Simulation summary

Task: estimate the DD-RSH-CAM result for SnPtO$_4$ [P2/m].
Answer: calculated largest energy gap near the Fermi level 2.573 eV and calculated highest occupied to lowest unoccupied eigenvalue gap 2.573 eV

Task: estimate the DFT-PBEsol result for V$_2$S$_3$ [R$\bar{3}$c].
Answer: DOS near E$_F$ (about ±0.2 eV) 0.494 states/eV per atom

Task: estimate the PET-OMat-S (machine-learned potential) result for Mn substituting for Cu (8-fold site) in Sr5Cu3 [Fmmm] (1 in 12).
Answer: substitution energy 1.20 eV

Q: What does hybrid DFT (HSE06) give for a (100)-oriented surface of CdSnO$_3$ [Pnma] (5.6 Å thick layer)?
A: The valence band maximum below the vacuum level is 6.97 eV.

Task: estimate the HISS result for a (100)-oriented surface of Cs$_2$OsO$_2$Cl$_4$ [I4/mmm] (3.6 Å thick layer).
Answer: valence band maximum below the vacuum level 7.53 eV

Q: What does HISS give for a (001)-oriented surface of Y$_2$Se$_3$ [Fddd] (18.1 Å thick layer) (remark: doubtful: it includes the strain energy of another functional's geometry)?
A: The surface formation energy is 0.51 J/m^2.

Q: What does DFT-PBEsol give for the V$_{Ba}^{0}$ defect in NaBaBO$_3$ [C2/m] (48-site supercell)?
A: The net magnetic moment of the simulation cell (spin only) is 2 μ_B and the largest local spin magnetic moment μ$_{spin}$ is 0.125 μ_B.

Q: What does HISS give for the Si$_{Ge}$ defect (site 3 of 5) in SnGe$_{11}$ [P31m] (1 of 66 replaced)?
A: The calculated largest energy gap near the Fermi level is 0.726 eV and the calculated highest occupied to lowest unoccupied eigenvalue gap is 0.726 eV.

Task: estimate the DFT (r2SCAN) result for the V$_{Ba}^{0}$ defect in BaCaCdSb$_2$ [Cmc2$_1$] (30-atom cell, μ$_i$ = μ$_i$(pure element)).
Answer: formation enthalpy 4.35 eV

Q: What does hybrid DFT (HSE06) give for a (110)-oriented surface of CaCuO$_2$ [Cmmm] (13.5 Å thick layer)?
A: The electron work function is 6.33 eV.

Task: estimate the DFT (r2SCAN) result for a neutral Al-on-Ni antisite in Rh3NiAl4 [P4/mmm] (32-atom cell).
Answer: mean outward relaxation of the nearest neighbours around the defect 0.096 Å and largest atomic shift in the host crystal 0.096 Å

Task: estimate the PET-OMat-S (machine-learned potential) result for a sheet of GeS [P6$_3$mc] (1L) (remark: doubtful: it includes the strain energy of another functional's geometry).
Answer: ΔE$_f$ -0.22 eV/atom